DFT results

Compound  Functional  Remark  Energy barrier for migration of the pair formed by Al on a Rh site and a Rh vacancy [eV]
Al diffusion in Rh (bulk)  RPBE  the same calculation in r2SCAN missed its lab check  1.55